First-principles data

| Crystal | System | Theory | Remark | Result |
|---|---|---|---|---|
| baddeleyite-type HfO₂ | substitutional Rh on the Hf site | DD-RSH-CAM | - | zero-phonon line for electron capture in charge state 0 4.52 eV; lattice relaxation energy for electron capture by the 0 charge state 0.89 eV; mean phonon energy Eph for capture of an electron by the 0 charge state 74 meV; lower limit on the Huang–Rhys factor for electron capture by a center of charge 0 12.0; classical electron capture barrier for charge state 0 3.69 eV; emission peak energy for radiative electron capture in charge state 0 3.63 eV |
| scandium-doped wurtzite AlN (41.7% of cation sites) | film orientation (0001), biaxial strain -1%, one Al₂₈Sc₂₀N₄₈ SQS, switching path: uniform, via layered hexagonal | HSE06 on r²SCAN+rVV10 geometries | - | calculated bandgap energy (at the transition state) 2.29 eV |
| one K atom on free-standing monolayer 1H-MoS2 with a 21.8° tilt boundary of pentagons and heptagons, with S-S bonds | - | HSE06+rVV10 on r²SCAN+rVV10 geometries | the same calculation in r2SCAN+rVV10 missed its lab check | maximum binding energy over all sites, relative to the free atom (positive = bound) 3.22 eV; energy at the top of the pass-through barrier, relative to the atom far from the sheet 3.61 eV; ΔE_min (ref. adatom on pristine sheet) -1.30 eV; relative energy of the pass-through transition state (zero: adatom on pristine sheet) 5.53 eV |
| ferroelectric LiTaO₃ | substitutional W on the Li site | DD-RSH-CAM | a further charge may be stable | max. stable charge state q 5 e; lowest stable charge state -1 e |
| methylated silica glass (SiCOH) with three Si atoms for every two methyl groups (simulation cell Si₂₇C₁₈O₄₅H₅₄) | reaction Si-CH3 + HCl → Si-Cl + CH4 of one molecule with one Si-CH3 bond, one site picked for a low-lying TS, d(Si–C) = 1.83 Å, attacked Si bound to 3 O + 1 C, leaving C to 3 H + 1 Si, ∠Si–C–X = 111°, 111°, 111° | transition-state theory on r²SCAN+rVV10 | not checked against measurements; the glass is a bond-switching model; may be several orders of magnitude too high; no tunnelling or back reaction | intrinsic rate constant at 25 °C with the molecule in place at the bond (log10 of the value in s⁻¹) -15.0; log₁₀ of the pseudo-first-order rate constant per bond in s⁻¹, in equilibrium with gas at 1 bar and 25 °C -19.0 |
| low-density amorphous structure of InGaZnO₄ at 5.53 grams per cubic centimetre | O atom (bonded to 2 In and 1 Zn; to 2 In and 2 Zn without the defect; 2.97 Å from the defect) at interstitial H (charge +1; as a hydroxyl; nearest metals Zn at 2.6 Å, In at 2.7 Å, In at 2.8 Å, Ga at 3.2 Å and Ga at 3.2 Å) | r²SCAN | such values missed their lab check; a learned potential made the glass; includes a lasting rearrangement of the glass | ¹⁷O quadrupole coupling C_Q (eQV_zz/h) -4.72 MHz; ηQ 0.72 |
| bare Si-Co-Si-terminated CoSi₂(111) surface | (dimethylamino)trimethylsilane adsorbed, 1.10 nm² periodic slab model | r²SCAN+rVV10 | - | change in the cell's dipole moment on adsorption (positive if its positive end points outward) 0.93 e Å; work-function shift on adsorption -1.56 eV; adsorption-energy ZPE correction 0.08 eV; harmonic entropy change of adsorption, ΔS_ads(250 °C, 1 bar) -210 J/(mol K) |
| gaseous ClF4 | name: chlorine tetrafluoride | PBE0-D3(BJ)//ωB97X-D3(BJ) | not checked against measurements | vertical IP 12.74 eV; AIE 11.15 eV; vertical electron affinity 3.67 eV; adiabatic electron affinity 5.15 eV; VDE (anion) 6.16 eV |
| α-cristobalite SiO2(101) with 4.9 single silanols per nm² | reaction O-HfCl3* + H2O2 → O-HfCl2(OOH)* + HCl (co-reactant's ligand exchange; following O-H* + HfCl4 → O-HfCl3* + HCl; the grafted Hf is bonded to one O and one OH of the surface), 1.63 nm² cell | RPBE//r²SCAN+rVV10 | r2SCAN+rVV10 missed its lab check on barriers | Ea (relative to the adsorbed state) 0.66 eV; ETS − E(separated reactants) 0.42 eV; Eb,rev referenced to the adsorbed products 0.09 eV; overall kinetic barrier for reaction and desorption (largest cumulative climb between any state and a later one) 0.66 eV |
| organosilicate glass (SiCOH) with 25% of its bridges as Si-CH₂-Si (Si₃₂C₁₆O₄₈H₃₂ model) | reaction Si-O + HCl → Si-Cl + H-O of one molecule with one Si-O bond, on average for 3 bonds taken as representative | rev-vdW-DF2 on r²SCAN+rVV10 geometries | barely checked against measurements; the glass is a bond-switching model; probably about 0.2 eV too low, to judge by coupled cluster on molecules; at some sites the attacked bond doesn't fully break; a higher saddle may lie on the way; at some sites a higher saddle may lie on the way | TS energy (relative to the isolated molecule and bare glass) 1.54 eV; activation barrier ΔE‡ referenced to the molecule's most stable precursor state at the bond 1.81 eV |
| amorphous form of HfF₄ | ligand transfer F* + HCl → Cl* + HF, which hands Cl to a top Hf atom (originally bonded to 6 F), in-plane supercell area: 1.39 nm2 | HSE06-D3(BJ)//r²SCAN+rVV10 | r2SCAN+rVV10 missed its lab check on barriers; one site of one small amorphous model | activation energy Ea, referenced to the adsorbed state 0.37 eV; ETS − E_separated reactants -0.12 eV; reverse barrier height referenced to the adsorbed products 0.25 eV; overall barrier height with desorption, max(Ej − Ei) for state j after state i 0.59 eV |
| Ru–Ir pair (neutral atoms, isolated) | energies in the center-of-mass system, collision at zero impact parameter, lowest state found | scalar-relativistic ωB97M-V | not checked against measurements | minimum internuclear distance at a collision energy of 300 eV 0.957 Å; minimum internuclear distance at a collision energy of 1000 eV 0.729 Å; minimum internuclear distance at a collision energy of 3000 eV 0.536 Å |
| Si(100)-(2×1), with one H on each dimer atom | etch step (*Si)2(*SiH)SiH + HCl(g) → (*Si)(*SiH)SiHCl + *SiH (HCl breaking the Si-Si back bond; biaxially strained by -2%), 1.14 nm² cell | r²SCAN+rVV10 | - | Δμ⊥ per cell (outward positive, post-step minus pre-step surface, any gas product gone) -0.14 e Å |
| ferroelectric Pca2_1 Hf₀.₅Zr₀.₅O₂(111) film sandwiched between Ru(0001) electrodes under short-circuit conditions | 6 cation planes thick, ordered alloy, hcp Ru strained to fit the film, abrupt single-domain model, polarization counted from cubic fluorite, with 1/2 O added and 1/2 H added for each outermost cation at its top interface, polarized toward the top interface | LDA on r²SCAN+rVV10 geometries | not checked against measurements; the film became distorted at an interface; includes any change in the interface's reconstruction | energy change from the stoichiometric interface (relative to O2 and H2 at 0 K, uncorrected) -3.86 eV per OH added |
| amorphous mixed oxide of indium, gallium and zinc in the atomic proportions 1:3:2 | Ga atom (with a share of the trapped electrons; neighbours O at 1.85, 1.89 and 1.92 Å; nearest metal Ga at 2.51 Å; 1.54 Å from the defect) at an O vacancy (charge 0; the missing O was bonded to 1 In and 2 Ga; nearest metals Ga at 1.5 Å, Ga at 1.6 Å, In at 2.7 Å, Zn at 3.3 Å and In at 3.5 Å) | LAK ΔSCF on r²SCAN geometries | not checked against measurements; a learned potential made the glass | Ga 2p binding energy relative to the average for gallium in the defect-free film -0.33 eV |
| clean InP(110) | surface In atom (bonded to 3 P; 0.7 Å below the surface's top heavy atom; one of 6 alike) | PBEsol ΔSCF on r²SCAN+rVV10 geometries | - | In 3d5/2 CLS relative to the substrate component 0.28 eV |
| wurtzite-type Al₀.₆₇Sc₀.₃₃N doped with zinc on 8.33% of the cation sites and oxygen on 8.33% of the anion sites | zero stress, single Al₂₈Sc₁₆Zn₄N₄₄O₄ SQS, monodomain state | GGA-PBEsol | not checked against measurements | piezoelectric tensor component e33 3.13 C/m²; piezoelectric tensor component e31 -0.80 C/m²; piezoelectric tensor component e15 -0.22 C/m²; e31,f -3.21 C/m² |
| amorphous mixed oxide of indium, gallium and zinc in the atomic proportions 4:2:3 | H atom (neighbours In at 1.87 Å (which has 5 O), In at 1.91 Å (5 O); nearest O at 2.65 and 2.77 Å) at interstitial H (charge -1; as H on metal; nearest metals In at 1.9 Å, In at 1.9 Å, Zn at 3.5 Å, Zn at 3.5 Å and In at 3.6 Å) | LAK on r²SCAN geometries | such values missed their lab check, which had only other elements; a learned potential made the glass; usually not the lowest form at this charge; includes a lasting rearrangement of the glass | ²H quadrupole coupling constant C_Q 0.071 MHz; ηQ 0.12 |
| gaseous Ti(OtBu)2 | name: bis(tert-butoxo)titanium | r²SCAN-D4//ωB97X-D3(BJ) | the singlet is spin-contaminated, so the true gap is probably about twice this | S–T gap E_singlet − E_triplet (without ZPVE) 0.42 eV |
| vitreous Si₄O₅N₂ | one HF molecule, energetically preferred site in one glass model, centered 2.6 Å from the nearest atom of the unperturbed network, closest approach H–N at 1.62 Å | r²SCAN+rVV10 | not checked against measurements; a learned potential made the glass; for the intact gas, which may also react with the glass | E(host + dissolved gas) − E(host) − E(free gas) -0.60 eV; zero-point energy correction to the solution energy 0.07 eV |
| NH3 adsorbed on fluorinated bixbyite Y2O3(111), with 3.1 bridging F per nm² | coverage 0.52 per nm², intact | RPA@PBEsol//r²SCAN+rVV10 | not checked against measurements | adsorption energy (negative if bound) -0.97 eV |
| Cu(111) (clean surface) | MoCl5 adsorbed on a full inhibitor layer of acetic acid (bound by AcOH → C2H3O2* + ½ H2; 6.7 per nm²), less one molecule per cell,, 1.48 nm² periodic slab model | transition-state theory on r²SCAN+rVV10 | not checked against measurements; it binds more strongly between the inhibitors; the adsorbed precursor is ionized, so this holds only at about one per cell; with estimated vibrations | Arrhenius activation energy of molecular desorption at 400 °C 1.40 eV; log10 of the prefactor of molecular desorption in s⁻¹ at 400 °C 16.8; log10 of the molecular desorption rate constant in s⁻¹ at 250 °C 3.3; log10 of the molecular desorption rate constant in s⁻¹ at 400 °C 6.4; log10 of the molecular desorption rate constant in s⁻¹ at 550 °C 8.3 |
| 4-layer stack of BN in Ab Bc Ca Bc stacking | sites labeled bottom to top, uppercase for anions and lowercase for cations | DFT-LDA | not checked against measurements; the LDA lacks long-range dispersion | interlayer adhesion energy per interface 10.29 meV/Å² |
| Si–C bond cleavage by HF in the low-k organosilicate cluster model SiF₃-CH₃ in aqueous solution | associative attack at 1 molar etchant, with 4 more water molecules included explicitly | ωB97M-V/SMD//B3LYP-D4 | this method missed its lab check | ΔG‡(25 °C, largest rise from reactants or any earlier minimum) 140.5 kJ mol⁻¹; log₁₀(k_TST/s⁻¹) per bond (25 °C, [etchant] = 1 M) -11.8; log_10 of the per-bond second-order Eyring rate constant (M⁻¹ s⁻¹) at 25 °C in the dilute limit -11.8 |